{"formula": "trigonal Hf2TiSiC4", "sg": "No. 156", "case": "(11-20) facet, 8.5 Å film", "xc": "HISS", "remark": "doubtful: it includes the strain energy of another functional's geometry", "surface energy [J m-2]": 1.7}
{"formula": "arsenopyrite-type FeAsSe", "case": "(010) facet, 11.6 Å film", "xc": "r2SCAN+rVV10", "surface energy [J m-2]": 1.4}
{"formula": "corundum-type gallia", "case": "(0001) facet, 4.5 Å film", "xc": "MACE-MPA-0 (machine-learned potential)", "surface energy [J m-2]": 1.1}
{"formula": "monoclinic SrWO4 (strontium tungstate)", "sg": "No. 13", "case": "(010) facet, 5.8 Å film", "xc": "DFT-PBEsol", "surface energy [J m-2]": 0.4}
{"formula": "Hf3Mn2Ag", "sg": "P4/mmm", "case": "(110) surface, 4.4 Å film", "xc": "DFT-PBEsol", "surface energy [J m-2]": 2.0}
{"formula": "monoclinic Bi3AsS3", "sg": "No. 11", "case": "(010) facet, 4.1 Å film", "xc": "HISS", "remark": "doubtful: it includes the strain energy of another functional's geometry", "surface energy [J m-2]": 0.2}
{"formula": "rhombohedral ordered Cs0.25Rb0.75Au", "sg": "No. 166", "case": "(11-20) facet, 11.5 Å film", "xc": "DFT-HSE06", "surface energy [J m-2]": 0.1}
{"formula": "trigonal Pb2CdSeTe2", "sg": "No. 156", "case": "(11-20) facet, 8.7 Å film", "xc": "PET-MAD-S 1.6 (machine-learned potential)", "surface energy [J m-2]": 0.2}
{"formula": "tetragonal Zr2RuPd", "sg": "No. 123", "case": "(110) facet, 6.8 Å film", "xc": "PET-OMat-S (machine-learned potential)", "surface energy [J m-2]": 1.4}
{"formula": "orthorhombic V5Sn", "sg": "No. 65", "case": "(100) facet, 8.7 Å film", "xc": "DFT (LDA)", "remark": "doubtful: it includes the strain energy of another functional's geometry", "surface energy [J m-2]": 2.4}
{"formula": "tetragonal RhCu5", "sg": "No. 123", "case": "(110) facet, 3.7 Å film", "xc": "DFT-r2SCAN", "surface energy [J m-2]": 1.9}
{"formula": "La5P4S", "sg": "I4/mmm", "case": "(100) surface, 8.4 Å film", "xc": "DFT-PBEsol", "surface energy [J m-2]": 1.3}
{"formula": "beta-cristobalite-type germanium oxide", "sg": "No. 122", "case": "(110) facet, 7.2 Å film", "xc": "DFT (LDA)", "remark": "doubtful: it includes the strain energy of another functional's geometry", "surface energy [J m-2]": 1.6}
{"formula": "hexagonal Sc3Pd2Al3Si", "sg": "No. 189", "case": "(10-10) facet, 12.2 Å film", "xc": "PET-MAD-S 1.6 (machine-learned potential)", "surface energy [J m-2]": 1.7}
{"formula": "monoclinic Y3Ag2Si4", "sg": "No. 12", "case": "(010) facet, 8.4 Å film", "xc": "HSE12s+SOC", "remark": "doubtful: it includes the strain energy of another functional's geometry", "surface energy [J m-2]": 1.2}
{"formula": "tetragonal TiPd2", "sg": "No. 139", "case": "(001) facet, 8.6 Å film", "xc": "DFT-HSE06", "remark": "doubtful: it includes the strain energy of another functional's geometry", "surface energy [J m-2]": 1.7}